{"formula": "Li7AlTa2O10", "sg": "C2", "xc": "r2SCAN", "calculated density [g/cc]": 5.51, "formation energy ΔEcp relative to the most competing phases [meV atom⁻¹]": 43, "cohesive energy (E_coh) [eV/atom]": 5.67}
{"formula": "In4P3As/GaIn3As3Sb heterostructure with a cation-first interface and −1.2% strain in GaIn3As3Sb", "xc": "PBEsol", "magnitude of ε_barrier [%]": 1.45}
{"formula": "TlBiTe2", "sg": "R-3m", "case": "(10-14) surface", "xc": "r2SCAN", "surface energy [J/m²]": 0.21}
{"formula": "SrThIr", "sg": "Cmcm", "xc": "r2SCAN+rVV10", "calculated density [g/cc]": 8.83, "cohesive energy (E_coh) [eV/atom]": 5.88, "Fermi-level density of states [per eV per atom]": 0.704}
{"formula": "TlTeF5", "sg": "P21/m", "xc": "r2SCAN+rVV10", "EST(h⁺) [eV]": 1.17, "hole polaron level above the VBM [eV]": 2.91}
{"formula": "L21 Fe2TiSi", "xc": "r2SCAN, from the elastic constants", "polycrystalline P-wave velocity VP [km/s]": 8.32, "polycrystalline transverse sound velocity [km/s]": 4.97, "θD from the elastic constants Cij [K]": 731}
{"formula": "WS2 doped to 10^20.7 cm⁻³ with niobium and grown at 1100 °C with the anion chemical potential a fraction 0.65 of the way from the anion-poor to the anion-rich limit", "xc": "HSE06 defect energies with mass action", "log10 hole carrier concentration (cm-3)": 20.70, "log10 of the solubility limit in cm⁻³": 20.56, "chemical potential excess over saturation [eV]": 0.0991}
{"formula": "Sc8Sn4O11F10", "sg": "P1", "xc": "r2SCAN+rVV10", "calculated density [g/cc]": 4.81, "formation energy ΔEcp relative to the most competing phases [meV atom⁻¹]": 57, "cohesive energy (E_coh) [eV/atom]": 6.11}
{"formula": "ThSbCl", "sg": "P4/nmm", "xc": "r2SCAN+D4", "calculated density [g/cc]": 8.00, "Fermi-level density of states [per eV per atom]": 0.109}
{"formula": "Hg3O2F2", "sg": "I213", "xc": "r2SCAN+rVV10", "calculated density [g/cc]": 10.37, "formation energy ΔEcp relative to the most competing phases [meV atom⁻¹]": 84, "cohesive energy (E_coh) [eV/atom]": 2.29}
{"formula": "Ba2ScInO5", "sg": "Ima2", "case": "ion: Ni2+, site: Sc", "xc": "NEVPT2", "E(³T_2) of Ni²⁺ [eV]": 0.81, "³T1(F) crystal-field transition energy of divalent nickel [eV]": 1.46, "energy of the ³T_1(³P) absorption band of Ni²⁺ [eV]": 3.16}
{"formula": "L1_2-ordered Ir3Ti with Ti richness of 0.5", "xc": "Quantum ESPRESSO (PBE, unrelaxed)", "⟨γ⟩ [J/m²]": 2.74, "dominant facet fraction [%]": 56.7, "work function spread [meV]": 361}
{"formula": "GaAs doped to 10^20 cm⁻³ with cadmium and grown at 400 °C with the anion chemical potential a fraction 0.65 of the way from the anion-poor to the anion-rich limit", "xc": "VASP (PBEsol)", "remark": "in holes, at the solubility limit", "log10 of the doping limit per cubic centimeter": 18.74}
{"formula": "antiperovskite La3AlN", "xc": "r2SCAN+rVV10", "total magnetic moment per atom [Bohr magnetons per atom]": 0.00}
{"formula": "NbO2I", "sg": "Pnma", "xc": "r2SCAN+rVV10", "calculated density [g/cc]": 5.42, "formation energy ΔEcp relative to the most competing phases [meV atom⁻¹]": -20, "cohesive energy (E_coh) [eV/atom]": 5.71}
{"formula": "double perovskite Ca2GaTaO6", "case": "neutral O monovacancy (V_O), under oxygen-rich conditions", "xc": "r2SCAN", "defect formation energy [eV]": 6.05}
{"formula": "YOs2SiC", "sg": "Cmcm", "xc": "r2SCAN", "total magnetic moment per atom [Bohr magnetons per atom]": 0.00}
{"formula": "PbTh3Si4O16", "sg": "P1", "xc": "r2SCAN+rVV10", "total magnetic moment per atom [Bohr magnetons per atom]": 0.00}
{"formula": "YPt3B", "sg": "P4mm", "case": "(001) surface", "xc": "PET-MAD, on a structure that it relaxed and DFT didn't", "H adsorption energy from a machine-learned potential (structure relaxed with the same potential) [eV]": -0.36, "adsorption energy E_ads of CH3 (structure optimized and energy computed with a machine-learning interatomic potential) [eV]": 0.31, "ΔE_H* − ΔE_CH3* (ML potential, structure optimized with the same potential) [eV]": -0.67}
{"formula": "Mn3Ni4Sb3", "sg": "P3m1", "xc": "r2SCAN", "calculated density [g/cc]": 8.05, "formation energy ΔEcp relative to the most competing phases [meV atom⁻¹]": 48, "cohesive energy (E_coh) [eV/atom]": 3.89, "Fermi-level density of states [per eV per atom]": 0.34}
{"formula": "TlPbPO4", "sg": "Pnma", "xc": "HSE06", "calculated band gap [eV]": 4.62}
{"formula": "aluminum-doped 4H-SiC with a doping concentration of 10^20.5 cm⁻³, annealed at 1200 °C after growth at 2200 °C, an anion share of 0.5 and a hydrogen pressure of 10^−1 bar", "xc": "VASP (PBEsol with hybrid band edges)", "remark": "hydrogen from H2 or its compound with the anion, whichever gives it the lower chemical potential", "log10 hole carrier concentration (cm-3)": 17.81, "common logarithm of the compensating charge per cubic centimetre": 19.07, "chemical potential excess over saturation [eV]": 0.177}
{"formula": "Si: silicon with 1 Al and 1 F added, in charge state +1, structure 9fe602", "xc": "Our DFT code (PBEsol)", "relative energy (starting structure = 0) [eV]": 0.00}
{"formula": "Zr5Sn13O36", "sg": "P-1", "xc": "r2SCAN", "calculated density [g/cc]": 6.55, "formation energy ΔEcp relative to the most competing phases [meV atom⁻¹]": 38, "cohesive energy (E_coh) [eV/atom]": 5.56}